4H-SiC (P63mc), As on Si's site next to O on C's site, 4H polytype, charge +2, spin 1/2, on the hexagonal site of C and the quasi-cubic site of Si, about Cs symmetry, nucleus: C with 4 Si at 1.87 to 1.89 Å, 4.64 Å from the atom with the most spin by DD-PBE0 on HSE06 geometries => ¹³C Fermi contact term a 12.0 MHz, ¹³C anisotropic hyperfine parameter b (A∥ = a + 2b) 2.48 MHz, Voronoi atomic spin population ρ 0.023 electrons
stack of ZrO₂ (monoclinic, (010) orientation) between TiN(001) electrodes with its oxygen content raised by 5.5 atoms/nm², Zr atom (bonded to 7 O at 2.12 to 2.38 Å; 3.3 Å into the monoclinic ZrO2(010) from the electrode's outer plane) in a stack by r2SCAN ΔSCF (remark: atoms' shifts narrowly missed their lab check; one small model of the interface; a final state screened by an electron from the metal, up to 1 eV under the poorly screened one; the oxide's binding energies are probably too high) => Zr 3d XPS binding energy difference (solid vs. Fermi level minus gas-phase ZrF₄ vs. vacuum level) -8.92 eV
OH-terminated amorphous SiO₂ (4.1 OH nm⁻²), band of the O-H stretch of hydrogen-bonded OH bonded to Si (the higher in wavenumber of 2 such; one mode per cell) at the reacting site before the step O-H* + SiMe2(NMe2)2 → O-SiMe(NMe2)2* + CH4, 1.5 nm² cell by r2SCAN+rVV10 (remark: one small patch, and a learned potential made the glass) => average length of the stretching bonds 0.972 angstrom, longitudinal interatomic force constant (Cartesian IFC) of the bond 44.4 eV/Å², hydrogen-to-oxygen distance in the hydrogen bond 1.90 angstrom
chlorine transfer from adsorbed SiCl₃N(CH₃)₂ to the Si-terminated TiSi(210) surface (b < c < a setting) to form adsorbed SiCl₂N(CH₃)₂ by harmonic transition-state theory on RPBE//rev-vdW-DF2 => log10 of the reverse rate constant in s⁻¹ at 300 °C, per site at unit coverages -2.5, log10 of the reactive sticking coefficient at 300 °C -14.9
clean Ge(001) 2×1, reaction GeH4(g) → GeH3* + H* (dissociative adsorption; GeH3 goes to the Sn atom and H to the Ge atom) at neighbouring atoms of two dimers in one row (bare Ge and bare Sn), 2.56 nm² cell by transition-state theory on RPBE//r2SCAN+rVV10 (remark: r2SCAN+rVV10 missed its lab check on barriers) => lg(r/s⁻¹) per free surface site, gas → TS, 1 Torr, 300 °C -4.2, lg(r/s⁻¹) per free surface site, gas → TS, 1 Torr, 400 °C -3.2, lg(r/s⁻¹) per free surface site, gas → TS, 1 Torr, 500 °C -2.4
H atom transfer from adsorbed CH₃CH(CH₃)NH to the Al-terminated θ-CuAl₂(001) surface, leaving CH₃CH(CH₃)N* by optB88-vdW//rev-vdW-DF2 (remark: not checked against measurements) => reaction energy relative to isolated adsorbed species, without coadsorbate interactions -0.30 eV
amorphous form of Ga₂O₃, O atom (bonded to 3 Ga at 1.83 to 1.92 Å), defect-free, quenched sample 3 by LAK on r2SCAN geometries (remark: such values missed their lab check; a learned potential made the glass) => oxygen-17 quadrupolar coupling C_Q 5.05 MHz
wurtzite GaN (P63mc), Be on Ga's site, in its lowest form at each charge by HSE06 (remark: not checked against measurements) => ΔV_rel (q = -1, EF = EV) -7.0 Å3, relaxation volume (charge state -1, electron reservoir at the CBM) -13.1 Å3, dΔE_f/dε for (001) in-plane biaxial strain (positive in tension), q = -1, εF = 0 at the VBM 157 meV/%, strain coefficient of the formation energy for uniaxial stress along [100], tension positive, charge state q = -1, EF = VBM 53 meV/%
free-standing GeO₂(001) thin film (rutile, P42/mnm, 6 cation layers), bare by LDA on r2SCAN+rVV10 geometries (remark: not checked against measurements) => surface formation energy (mean of both faces) 2.43 J m⁻², energy with the rutile-structured bulk (P42/mnm) taken as zero 980.6 meV per cation, absolute vacuum-level difference between the two surfaces 0.00 eV
amorphous In-Ga mixed oxide with a molar In-to-Ga ratio of 1:2, O atom (bonded to 2 In and 1 Ga; to 2 In and 2 Ga without the defect; 2.21 Å from the defect) at an O vacancy (charge +2; the missing O was bonded to 1 In and 2 Ga; nearest metals Ga at 1.8 Å, Ga at 2.2 Å, In at 2.7 Å, Ga at 3.5 Å and Ga at 3.5 Å) by HSE06 on r2SCAN geometries (remark: such values missed their lab check; a learned potential made the glass; includes a lasting rearrangement of the glass) => oxygen-17 quadrupolar coupling C_Q -4.52 MHz
two-atom system of uncharged Mg and P in free space, lowest electronic state found by scalar-relativistic r2SCAN => highest occupied molecular orbital energy at a separation of 0.4 Å -4.65 eV, highest occupied molecular orbital energy at a separation of 0.45 Å -5.70 eV, highest occupied molecular orbital energy at a separation of 0.5 Å -5.49 eV, highest occupied molecular orbital energy at a separation of 0.6 Å -6.08 eV, highest occupied molecular orbital energy at a separation of 0.7 Å -6.31 eV, highest occupied molecular orbital energy at a separation of 0.8 Å -6.28 eV
breaking of the Si-N bond by OH⁻(aq) in SiN_x modeled as the cluster Si(NHSiH₃)F₂-NHSiH₃, 3 further explicit waters, etchant at 1 mol/L, associative path by PBE0-D3(BJ)/SMD//B3LYP-D4 (remark: this method missed its lab check) => complexation free energy at 25 °C (reactant complex minus separated reactants) 28.6 kJ mol⁻¹, G(TS1) − G(separated reactants) for Si–O bond formation with H transfer at 25 °C 46.7 kJ mol⁻¹, relative free energy ΔG of the adduct IM1 at 25 °C (separated reactants taken as zero) -40.0 kJ mol⁻¹, Gibbs energy ΔG of transition state 2 (transfer of hydrogen) relative to the infinitely separated reactants at 25 °C 5.5 kJ mol⁻¹, free energy of intermediate 2 (an adduct) with respect to the isolated reactants at 25 °C 4.4 kJ mol⁻¹, Gibbs free energy of the product complex relative to the separated reactants at 25 °C -60.7 kJ mol⁻¹
polar orthorhombic (Pca21) HfO2 with Sr on 3.12% of the cation sites and compensating vacancies on 1.56% of the O sites, (001) film at -2% biaxial strain, one quasi-random Hf31SrO63 cell, lowest unconstrained path found for polarization reversal in 32 formula units by r2SCAN+rVV10 (remark: not checked against measurements; the path passes a structure below both polar states) => ferroelectric switching barrier 30.0 meV per formula unit
non-crystalline In–Ga–Zn oxide with [In]:[Ga]:[Zn] = 3:1:1, O atom (bonded to 2 In, 1 Ga and 1 Zn; 2.90 Å from the defect) at an O vacancy (charge +2; the missing O was bonded to 2 In, 1 Ga and 1 Zn; nearest metals Zn at 2.1 Å, In at 2.4 Å, Ga at 2.5 Å, In at 2.7 Å and Zn at 3.3 Å) by HSE06 on r2SCAN geometries (remark: such values missed their lab check; a learned potential made the glass; includes a lasting rearrangement of the glass) => oxygen-17 quadrupolar coupling C_Q 3.42 MHz
antipolar orthorhombic (Pbca) Hf0.5Zr0.5O2 with Ga on 3.12% of the cation sites and Ta on 3.12% of the cation sites, stress-free, one quasi-random Hf15Zr15GaTaO64 cell by r2SCAN+rVV10 => V per cation 33.03 Å3
first saddle point along the reaction coordinate for Si–Ge cleavage by OH⁻ in water (SiGe modeled as a SiH₂(OH)-Ge(GeH₃)₃ cluster), 3 further explicit waters, etchant at 1 mol/L, associative path; at this point: Si-O forms by ωB97M-V/SMD//B3LYP-D4 => Si-Ge Wiberg bond order (bond to the leaving group) 0.92, IAO-derived charge of the silicon center 0.93 e, IAO charge q(Ge) of the leaving atom -0.18 e, Wiberg bond index of the forming Si–O bond 0.11